Computed values

PBEsol predicts that Si on Hf's site in a stack of amorphous HfO2 between TaN(001) electrodes with 4.8 more O per nm² (3.0 Å from the electrode's outer plane at interface 1, at a site bonded to 1 N + 6 O, 8.0×10¹³ per cm²) (remark: one site in one model; includes a wider rearrangement of the stack; another form of the defect shifts it differently; only its sign was checked against measurements) has an electron barrier shift (positive for an increase in effective work function) of -0.10 eV.

LAK gives the oxygen vacancy in the O-enriched (+5.6 O/nm²) TiN(111)/o-Hf₀.₅Zr₀.₅O₂/TiN(111) heterostructure (distance to the outermost electrode plane 1.5 Å, interface 1, neighbours: 2 Hf, 3 Ti, sheet density 6.3×10¹³ cm⁻²) (remark: one site in one model; the defect moves or rebonds away from this site; the oxide holds a little charge at the Fermi level; only its sign was checked against measurements) an electron barrier shift (positive for an increase in effective work function) of 0.12 eV.

PBEsol gives interstitial H in a stack of amorphous Ta₂O₅ sandwiched between TiN(001) electrodes (1.1 angstrom from the electrode's outer atomic plane at interface no. 1, 8.6×10¹³ per square centimetre) (remark: one site in one model; the oxide holds a little charge at the Fermi level; only its sign was checked against measurements) an electron barrier shift (positive for an increase in effective work function) of -0.03 eV.

PBEsol predicts that a Ti vacancy in a stack of monoclinic HfO2(010) between TiN(001) electrodes with 3.7 more O per nm² (electrode surface layer at interface 1, local coordination 5×N + 1×O, areal concentration 9.4×10¹³ cm⁻²) (remark: one site in one model; only its sign was checked against measurements) has an electron barrier shift (positive for an increase in effective work function) of -0.03 eV.

r²SCAN gives interstitial carbon in a monoclinic HfO₂(001) stack between Ti₃AlC(001) electrodes (in the outermost electrode plane at interface 1, 7.5×10¹³ cm⁻²) (remark: one site in one model; only its sign was checked against measurements) an electron barrier shift (positive for an increase in effective work function) of 0.04 eV.

LAK predicts that C_O in a stack of (010)-oriented m-ZrO₂ between (001)-oriented TiN electrodes with an O excess of 5.5 nm⁻² (distance to the outermost electrode plane 0.8 Å, interface 1, neighbours: 1 Ti, 2 Zr, sheet density 9.2×10¹³ cm⁻²) (remark: one site in one model; the defect moves or rebonds away from this site; includes another atom's leaving its site; includes a wider rearrangement of the stack; only its sign was checked against measurements) has an electron barrier shift (positive for an increase in effective work function) of 0.17 eV.

r²SCAN gives Si on Al's site in a stack of amorphous Al2O3 between Mo(110) electrodes with 6.2 more O per nm² (2.9 Å from the electrode's outer plane at interface 1, at a site bonded to 5 O, 8.9×10¹³ per cm²) (remark: one site in one model; includes another atom's leaving its site; includes a wider rearrangement of the stack; only its sign was checked against measurements) an electron barrier shift (positive for an increase in effective work function) of -0.28 eV.